{"compound": "Zr2Fe2In", "space_group": "No. 127", "system": "Mo replacing Zr (Mo_Zr), 1 in 12", "method": "DFT-r2SCAN", "DOS within ~0.4 eV of E_F [states/eV per atom]": 0.702, "spin polarization near E_F [%]": -10.29, "net magnetic moment of the simulation cell (spin only) [Bohr magnetons]": 19.75, "largest on-site spin moment [Bohr magnetons]": 2.212}
{"compound": "MoPt3", "space_group": "No. 123", "method": "optB88-vdW", "DOS within ~0.4 eV of E_F [states/eV per atom]": 0.827}